Computed values

| Compound | Symmetry | Case | Functional | Remark | ΔEf [eV] |
|---|---|---|---|---|---|
| tungsten molybdenum sulfide (W3MoS8) | No. 44 | neutral V_S defect (site 4 of 4), 24-atom supercell, referenced to the pure elements | vdW-DF-cx | - | 3.55 |
| tantalum carbide (TaC) | No. 186 | neutral V_C defect (site 2 of 2), tantalum-rich, 32 atoms/cell | GGA-PBEsol | - | 1.45 |
| yttrium scandium indium nitride (Y2ScInN4) | No. 160 | neutral V_In defect, 32-atom supercell, referenced to the pure elements | GGA-PBEsol | - | 5.27 |
| GeSb2S4 | No. 160 | neutral V_S defect (site 3 of 4), 28-atom supercell, referenced to the pure elements | PET-MAD-S 1.6 (machine-learned potential) | doubtful: it includes the strain energy of another functional's geometry | 1.42 |
| intermetallic Zr2Ni | No. 140 | neutral Zr_Ni defect, nickel-rich, 24 atoms/cell | SevenNet-l3i5 (machine-learned potential) | - | 3.22 |
| 2H-AlN | - | neutral Al_i defect, aluminum-rich, 48 atoms/cell | GGA-PBE | - | 9.45 |
| corundum-type Rh2O3 | - | neutral H_i defect, oxygen-rich, 40 atoms/cell | GGA-PBE | - | 1.09 |
| CuAu-ordered Ga2PAs | P-4m2 | neutral As vacancy, 32-atom cell, from the pure elements | LDA | doubtful: it includes the strain energy of another functional's geometry | 3.44 |
| tetradymite-type Sb2SeTe2 | - | neutral V_Sb defect, 35-atom supercell, referenced to the pure elements | PET-OMAD-S (machine-learned potential) | doubtful: it includes the strain energy of another functional's geometry | 1.28 |
| Hf2SSeTe2 | P3m1 | neutral Hf vacancy (3-fold site), 24-atom cell, from the pure elements | PET-MAD-S 1.6 (machine-learned potential) | doubtful: it includes the strain energy of another functional's geometry | 4.98 |
| In2GaAlO6 | R3 | neutral Al vacancy, 40-atom cell, from the pure elements | MACE-MPA-0 (machine-learned potential) | - | 10.31 |
| InGa5As5Sb | No. 156 | neutral As_Ga defect (site 5 of 5), 36-atom supercell, referenced to the pure elements | r²SCAN | - | 2.11 |